compound, symmetry, system, functional, remark, result
NpS, Fm-3m, "(001) face, thickness t = 10.8 Å", GGA-PBEsol, -, density of states within about 0.2 eV of the Fermi energy 3.468 states/eV per atom; spin polarization P close to the Fermi level 83.49 %; maximum spin magnetic moment on a single atom 3.473 Bohr magnetons
AlHfC2, P4/mmm, -, r²SCAN, -, density of states within about 0.2 eV of the Fermi energy 0.587 states/eV per atom; average Fermi velocity 4.459 10⁵ m/s
Ag3Au, C2/m, "(010) face, thickness t = 4.3 Å", GGA-PBEsol, -, density of states within about 0.2 eV of the Fermi energy 0.281 states/eV per atom
AgRu2Y4, -, "(0001) slab, about 8 Å thick, orientation given in the ordered crystal's axes, with gadolinium in place of the outermost yttrium", r²SCAN, -, density of states within about 0.2 eV of the Fermi energy 0.523 states/eV per atom; spin polarization P close to the Fermi level 33.33 %; maximum spin magnetic moment on a single atom 6.925 Bohr magnetons
Bi2Ag2Sr, P4/nmm, -, SG4, -, density of states within about 0.2 eV of the Fermi energy 0.277 states/eV per atom
In2NiPt3La2, P3m1, "(11-20) face, thickness t = 9.1 Å", optB88-vdW, -, density of states within about 0.2 eV of the Fermi energy 0.518 states/eV per atom
Pd2Pt8Rh, C2/m, "(001) face, thickness t = 11.9 Å", GGA-PBEsol, -, density of states within about 0.2 eV of the Fermi energy 1.828 states/eV per atom
InAu2, I4/mcm, "(101) face, thickness t = 6.8 Å", HSE, -, density of states within about 0.2 eV of the Fermi energy 0.247 states/eV per atom
CuPd2Ca2, Immm, "(100) face, thickness t = 8.5 Å", GGA-PBEsol, -, density of states within about 0.2 eV of the Fermi energy 0.327 states/eV per atom
La6AlSb2, -, "(10-10) film, about 7 Å thick (on the ordered crystal's own axes), with Lu for the outermost La", BLYP, doubtful, density of states within about 0.2 eV of the Fermi energy 1.633 states/eV per atom
PtCo2Te6, P-31m, "(11-20) face, thickness t = 6.7 Å", EV93, doubtful, density of states within about 0.2 eV of the Fermi energy 0.880 states/eV per atom
ZnIrCrTi, F-43m, "(110) face, thickness t = 6.4 Å", DFT-LDA, -, density of states within about 0.2 eV of the Fermi energy 0.845 states/eV per atom; spin polarization P close to the Fermi level -9.14 %; maximum spin magnetic moment on a single atom 3.093 Bohr magnetons
In4Ag2PdLa, R-3m, "(10-10) face, thickness t = 6.7 Å", AM05, -, density of states within about 0.2 eV of the Fermi energy 0.587 states/eV per atom
Pd2Pt3, I4/mmm, "(110) face, thickness t = 3.9 Å", rev-vdW-DF2, -, density of states within about 0.2 eV of the Fermi energy 1.856 states/eV per atom
Rh2BaSb, R-3m, "(10-10) face, thickness t = 7.8 Å", EV93, "doubtful: the average over energy may be far from the value at the Fermi level itself, and can even change the other way", density of states within about 0.2 eV of the Fermi energy 0.561 states/eV per atom
W3Ag2, C2/m, "(001) surface, 7.9 Å film", GGA-PBEsol, -, density of states within about 0.2 eV of the Fermi energy 0.919 states/eV per atom
Sn6GaBa2, Fm-3m, "(110) face, thickness t = 14.4 Å", GGA-PBEsol, -, density of states within about 0.2 eV of the Fermi energy 0.441 states/eV per atom
Ni5Fe4Mn, P4/m, "(110) face, thickness t = 7.8 Å", r²SCAN, -, density of states within about 0.2 eV of the Fermi energy 0.594 states/eV per atom; spin polarization P close to the Fermi level -55.06 %; maximum spin magnetic moment on a single atom 3.653 Bohr magnetons
CuCo3Nb2, Ama2, "(010) face, thickness t = 12.3 Å", GGA-PBEsol, -, density of states within about 0.2 eV of the Fermi energy 1.331 states/eV per atom; spin polarization P close to the Fermi level -2.92 %; maximum spin magnetic moment on a single atom 1.087 Bohr magnetons
VInO4, -, "(001) slab, approximately 7 Å thick, with S on the outermost O sites", DFT-LDA, -, density of states within about 0.2 eV of the Fermi energy 0.404 states/eV per atom; spin polarization P close to the Fermi level 36.48 %; maximum spin magnetic moment on a single atom 0.918 Bohr magnetons
InZn2Ba4, R-3m, "(10-11) face, thickness t = 9.8 Å", HISS, -, density of states within about 0.2 eV of the Fermi energy 0.665 states/eV per atom
Fe3Ti2Sc, P4/mmm, -, GGA-PBEsol, -, density of states within about 0.2 eV of the Fermi energy 0.762 states/eV per atom; G_VRH 84.53 GPa; E_VRH 218.7 GPa; C11 347.3 GPa; C12 95.10 GPa; C13 93.36 GPa
Sn7Au2Ni4, -, "(001) slab, about 8 Å thick, orientation given in the ordered crystal's axes, with indium in place of the outermost tin", r²SCAN, -, density of states within about 0.2 eV of the Fermi energy 0.578 states/eV per atom
RuPrGe, P4/nmm, "(100) face, thickness t = 4.2 Å", BEEF-vdW, -, density of states within about 0.2 eV of the Fermi energy 2.296 states/eV per atom; spin polarization P close to the Fermi level 62.30 %; maximum spin magnetic moment on a single atom 2.019 Bohr magnetons
CoFe, Pm-3m, "(110) surface, 5.9 Å film", DFT-LDA, -, density of states within about 0.2 eV of the Fermi energy 0.805 states/eV per atom; spin polarization P close to the Fermi level -48.70 %; maximum spin magnetic moment on a single atom 2.767 Bohr magnetons; MAE (positive for easy axis) 0.008 meV per atom; areal magnetocrystalline anisotropy energy density of the film (easy axis positive) 0.072 mJ/m²; element-resolved orbital moment for the most magnetic element 0.065 Bohr magnetons
CuY2Te, Cmcm, "(100) face, thickness t = 8.1 Å", r²SCAN, -, density of states within about 0.2 eV of the Fermi energy 0.916 states/eV per atom
YRh2Sn, P63/mmc, "(10-10) surface, 7.7 Å film", r²SCAN+D3(BJ), -, density of states within about 0.2 eV of the Fermi energy 0.751 states/eV per atom
SrMoNiP2, I-4m2, "(100) surface, 7.8 Å film", r²SCAN, -, density of states within about 0.2 eV of the Fermi energy 0.507 states/eV per atom
Y3ZnGa3Ge2, P-62m, "(10-10) surface, 12.2 Å film", GGA-PBEsol, -, density of states within about 0.2 eV of the Fermi energy 0.368 states/eV per atom
CuPdHf2, P4/mmm, "(110) face, thickness t = 4.6 Å", HISS, -, density of states within about 0.2 eV of the Fermi energy 1.035 states/eV per atom
In2Hf, I4_1/amd, "(001) face, thickness t = 6.7 Å", r²SCAN, -, density of states within about 0.2 eV of the Fermi energy 0.500 states/eV per atom
Ag5Au6Ge, Immm, "(001) face, thickness t = 6.1 Å", GGA-PBEsol, -, density of states within about 0.2 eV of the Fermi energy 0.349 states/eV per atom